## C18H10S4 (P-1, triclinic)
HSE06+D3 results
calculated smallest valence-to-conduction band gap at the same k-point: 1.844 eV

## HfSn2F8 (C2/m, monoclinic), (001)-plane biaxial strain: -1.5%
evGW0@r2SCAN results
calculated smallest valence-to-conduction band gap at the same k-point: 6.777 eV

## C4H7BrINTe2 (Cc, monoclinic)
DFT-LDA results
calculated smallest valence-to-conduction band gap at the same k-point: 1.743 eV

## Al4As3Sb (R3m), +2% uniaxial strain along [0001], other dimensions held
hybrid DFT (HSE06) results
calculated smallest valence-to-conduction band gap at the same k-point: 1.341 eV
hole effective mass (harmonic mean over directions): 0.267 m0
energy difference ΔE with respect to the unstrained lattice: 4.165 meV/atom
uniaxial stress (+ tensile, − compressive): 2.736 GPa

## Mo2PbK2O8 (R-3m, rhombohedral), in the Tl2PbMo2O8 lattice
hybrid DFT (HSE06) results
calculated smallest valence-to-conduction band gap at the same k-point: 4.698 eV

## C16H10HgN4O2 (P-1, triclinic)
HSE12s results
calculated smallest valence-to-conduction band gap at the same k-point: 2.646 eV
hole effective mass (harmonic mean over directions): 1.330 m0

## Sr3As2O4Te2 (R-3m, rhombohedral)
HSE06+D3(BJ) results
calculated smallest valence-to-conduction band gap at the same k-point: 2.336 eV
hole effective mass (harmonic mean over directions): 0.352 m0

## W2SrBaO8 (I-4, tetragonal)
hybrid DFT (HSE06) results
calculated smallest valence-to-conduction band gap at the same k-point: 6.171 eV
hole effective mass (harmonic mean over directions): 2.728 m0